First-principles data

GGA-PBEsol gives MgZn$_{2}$S$_{3}$ (Imm2) a mean atomic volume of 20.3 A^3/atom.

PBE+U predicts that SrFeBO$_{4}$ (Ccc2) has a maximum atom-resolved spin moment of 4.180 Bohr magnetons.

PET-MAD-S 1.6 (machine-learned potential) gives SnPb2Ge3 (I-4m2) (+4.5% uniaxial strain along [100]) a mean atomic volume of 31.7 A^3/atom.

r²SCAN predicts that Zn$_{6}$S$_{2}$Se$_{3}$Te (P3m1) has a direction-averaged hole mass m$_{h}$ (harmonic mean) of 0.329 mₑ.

GGA-PBE predicts that FeNi$_{2}$O$_{4}$ (Fd$\bar{3}$m) (remark: doubtful) has a cell length a of 8.111 Å, a crystallographic density D$_{x}$ of 5.906 g/cm^3, an average nearest-neighbor distance of 1.863 Å, a min. O–1NN distance of 1.809 Å and a largest O–ligand distance in the first coordination shell of 1.998 Å.

GFN1-xTB (tight binding) predicts that YGa$_{3}$O$_{6}$ (R3) (-2% biaxial strain parallel to (0001)) has a strain energy of 6.882 meV per atom and a mean biaxial stress (tension positive) of -5.775 GPa.

rev-vdW-DF2 gives Ti2Mo2SeTe7 (P3m1) a mean atomic volume of 25.7 A^3/atom.

GGA-PBE gives KScCd2F8 (Cm) (+0.75% uniaxial strain along [010]) a largest Sc–ligand distance in the first coordination shell of 2.093 Å.

MACE-MPA-0 (machine-learned potential) gives Sn$_{3}$Si$_{4}$Ge$_{7}$ (R3m) (ordered R3m structure with 29% unlike-atom pairs) a mean atomic volume of 24.8 A^3/atom.

GGA-PBEsol predicts that ordered Sc$_{0.5}$Al$_{0.5}$N (P4/mmm) (uniaxial strain ∥ [100]: +2%) has a calculated minimum vertical band gap of 0.551 eV.

PET-OMat-S (machine-learned potential) gives Pt6GeSi2 (P-6) an isotropic shear modulus μ (Hill approximation) of 38.43 GPa, a modulus of elasticity (Hill average) of 108.1 GPa, a single-crystal elastic constant C11 of 251.5 GPa, a single-crystal elastic constant C12 of 208.0 GPa, a single-crystal elastic constant C13 of 156.6 GPa and a single-crystal elastic constant C33 of 217.3 GPa.

SCAN predicts that RhNiCuAl (P4mm) has a density of electronic states g(E) within roughly 0.2 eV on either side of the Fermi level of 0.668 states/eV per atom and a ⟨v$_{F}$⟩ of 3.125 10⁵ m/s.

PBEsol+D3 gives AsI$_{3}$ (R$\bar{3}$) (under an applied pressure of 0.5 GPa) a calculated E$_{gap}$ of 2.02 eV. Experiment gives AsI3 (R-3) at ambient pressure a band gap of 2.08 eV (293 K, indirect, optical absorption).

rSCAN gives Mg$_{2}$PbP$_{2}$ (P$\bar{4}$m2) a calculated E$_{gap}$ of 0.00 eV.

r²SCAN predicts that ordered Ge$_{1.5}$Si$_{1.5}$N$_{4}$ (Imm2) (+2.25% biaxial (100) strain at constant perpendicular cell length) has an average nearest-neighbor distance of 1.882 Å, a min. Si–1NN distance of 1.805 Å and a largest Si–ligand distance in the first coordination shell of 1.954 Å.

GGA-PBE gives InGaO$_{3}$ (R$\bar{3}$) a cell length a of 5.305 Å, a lattice constant c of 14.31 Å, a crystallographic density D$_{x}$ of 6.642 g/cm^3, an average nearest-neighbor distance of 2.013 Å, a min. In–1NN distance of 2.134 Å and a largest In–ligand distance in the first coordination shell of 2.306 Å.

LDA gives SnPt$_{2}$WS$_{8}$ (Cm) (remark: doubtful: it includes the strain energy of another functional's geometry) a formation energy of -0.45 eV per atom.

PET-OMat-S (machine-learned potential) predicts that Fe$_{6}$CoPt (P4/mmm) (remark: without LO-TO splitting) has a top zone-centre optical mode of 278 cm⁻¹.

GGA-PBE gives RuCo$_{2}$Ni (P4/mmm) a mean atomic volume of 11.7 A^3/atom.

LDA predicts that ordered GaTe$_{0.25}$Se$_{0.5}$S$_{0.25}$ (P3m1) (ordered P3m1 structure with 12% unlike-atom pairs) (remark: doubtful: it includes the strain energy of another functional's geometry) has a ΔE relative to the P3m1 ordered structure (25% unlike pairs) of 0.317 meV per atom.

r2SCAN+rVV10 gives ordered Hf$_{0.5}$Zr$_{0.25}$Ti$_{0.25}$S$_{2}$ (P2/m) a lowest Γ-point phonon frequency excluding acoustic modes (imaginary reported as negative) of 36.18 cm⁻¹.

HSE06@PBE gives MgPbZr2S6 (Pmm2) a calculated E$_{gap}$ of 2.54 eV.

PBE+D3(BJ) predicts that MoZrS$_{4}$ (P$\bar{6}$m2) (lattice parameters set to MoReS$_{4}$ values) has an average nearest-neighbor distance of 2.437 Å and an average distance from the Zr site to its 6 nearest neighbors of 2.481 Å.

WC gives NbCrCN (P3m1) (+2% biaxial strain parallel to (11$\bar{2}$0)) a density of electronic states g(E) within roughly 0.2 eV on either side of the Fermi level of 0.204 states/eV per atom.